Simulation summary

Calculations on the gas-phase dissociation HfCl3(hmds)⁻ → HfCl2(hmds) + Cl⁻ (hmds: bis(trimethylsilyl)amido) with ωB97M-V//ωB97X-D3(BJ) (remark: not checked against measurements) yield an E_diss at 0 K of 2.59 eV.
With r2SCAN+rVV10, we obtain for the etch step *RuO + *Cl → RuOCl(g) (the Ru is an adatom, and takes Cl from the terrace) on Ru(101̄0) with a terrace Cl coverage of 1.1 nm⁻² (0.92 nm² supercell) (remark: r2SCAN+rVV10's magnetism here may be an artefact; the saddle may be that of another motion) a net Bader charge on the reacting Cl atom at the saddle point of -0.51 e.
Calculations on a vacancy–hafnium defect pair (V(O)–Hf(In)) in c-diindium trioxide (indium site having 6 oxygen neighbours, mean distance 2.19 Å, excess of spin-up over spin-down worth 0 μB at charge +3 and 1 μB at charge +2) with HISS (remark: the pair isn't bound at some charges; from an extrapolated curve; such values missed their lab check) yield a ΔE_rel at q = +2, initial geometry q = +3 of 0.86 eV and a S (q = +2, from the q = +3 geometry) of 34.
Calculations on an O atom (bonded to 1 In and 2 Ga; 3.98 Å from the defect) at an O vacancy holding two H (charge 0; as two H on metals; the missing O was bonded to 2 In and 1 Ga; nearest metals Ga at 1.9 Å, Ga at 2.7 Å, In at 2.9 Å, Ga at 3.2 Å and In at 3.3 Å) in indium gallium oxide (amorphous, 1 In per 2 Ga) with r2SCAN (remark: such values missed their lab check; a learned potential made the glass) yield a NQCC C_Q for ¹⁷O of 5.92 MHz and an electric-field-gradient (EFG) asymmetry η of 0.32.
With r2SCAN ΔSCF on r2SCAN+rVV10 geometries, we obtain for a surface As atom (bonded to Ga and In, and to O of the adsorbate; 1.1 Å above the adsorbate-free surface's top heavy atom) beside intact adsorbed O2 on clean In₀.₅Ga₀.₅As(110) surface (θ = 0.69 nm⁻²) (remark: its lab check passed, but had no case like this; the alloy is an ordered stand-in; a bond of the surface opens) a ΔBE(As 3d5/2) vs. the substrate peak of 0.77 eV, an initial-state contribution to the substrate-referenced arsenic 3d5/2 binding-energy shift of 0.44 eV and a relaxation contribution to the As 3d5/2 chemical shift with respect to the substrate peak of 0.33 eV.
With HSE06 on r2SCAN geometries, we obtain for an O atom (bonded to 1 In and 3 Zn; 2.65 Å from the defect) at interstitial H (charge -1; as H on metal; nearest metals Zn at 1.7 Å, Zn at 1.7 Å, Zn at 2.6 Å, Zn at 2.7 Å and Zn at 2.9 Å) in indium zinc oxide (amorphous, 1 In per 2 Zn) (remark: such values missed their lab check; a learned potential made the glass; usually not the lowest form at this charge; includes a lasting rearrangement of the glass) a NQCC C_Q for ¹⁷O of -1.34 MHz.
With rev-vdW-DF2, we obtain for the band of the Hf-N stretch of N bonded to two C and Hf (mixed with the rock of CH3 bonded to C; 2 modes per cell) at the reacting site after the step Si-H* + Hf(NEtMe)4 → Si-Hf(NEtMe)3* + HNEtMe on H-saturated Si₀.₅Ge₀.₅(100)-(2×1) with one H per dimerized surface atom (1.2 nm² surface cell) (remark: one random arrangement of the alloy; the product may have lower forms) an intensity-weighted harmonic frequency ΣI_iω_i/ΣI_i of 570 cm⁻¹.
Calculations on gaseous MnCl(CO)5 (name: pentacarbonylchloromanganese) with G0W0@ωB97X-D3(BJ)//ωB97X-D3(BJ) (remark: not checked against measurements) yield an ionisation energy of occupied level 13, counted from the highest, degenerate levels grouped of 23.1 eV and an ionisation energy of occupied level 14, counted from the highest, degenerate levels grouped of 35.7 eV.
Calculations on (001)-oriented polar orthorhombic ZrO₂ (space group Pca2_1) between short-circuited (110)-oriented molybdenum electrodes (8 cation planes thick, bcc Mo strained to fit the film, abrupt single-domain model, polarization counted from cubic fluorite, with 1/2 O removed for each outermost cation at its top interface, polarized toward the top interface, at the interface that the polarization points toward) with r2SCAN+rVV10 (remark: not checked against measurements; the film reconstructed here) yield an interfacial O–Mo contact density (O in the film, Mo in the electrode) of 6.3 per nm², a minimum O(film)–Mo(electrode) interatomic distance d_min of 2.15 Å, a mean separation of film O and electrode Mo atoms in contact across the interface of 2.21 Å, an interfacial Zr–Mo contact density (Zr in the film, Mo in the electrode) of 28.8 per nm², a minimum Zr(film)–Mo(electrode) interatomic distance d_min of 2.70 Å and a mean separation of film Zr and electrode Mo atoms in contact across the interface of 3.18 Å.
Calculations on N-doped antipolar Pbca ZrO₂ (3.12% of anion sites) with charge-compensating vacancies on 1.56% of the O sites (epitaxially constrained to the polar phase's +2% biaxially strained (001) plane, in its own most stable orientation, Zr₃₂O₆₁N₂ cell) with HSE06 on r2SCAN+rVV10 geometries (remark: not checked against measurements) yield a shift of the highest occupied level from its position in the polar Pca2_1 film, using anion alignment of -0.09 eV and an E_CBM − E_CBM(polar Pca21 film), aligned at the anions of -0.01 eV.
Calculations on the reaction Ti(N(CH3)2)4* → Ti(N(CH3)2)3* + N(CH3)2* on Si/Ti-terminated C54-TiSi2(131) (axes a < b < c) with optB88-vdW//rev-vdW-DF2 (remark: this method puts whole depositions too far uphill) yield a ΔE of reaction with adsorbates at infinite separation of -1.58 eV.
Calculations on an iridium-on-germanium substitution (Ir(Ge)) in argutite (germanium(IV) oxide) (spin magnetic moments of 1 and 0 μB in charge states 0 and -1, respectively) with HISS (remark: such values missed their lab check) yield an emission bandwidth at 0 K for electron capture by a center of charge 0 of 0.61 eV and an emission FWHM at 0 K for hole capture in charge state -1 of 0.61 eV.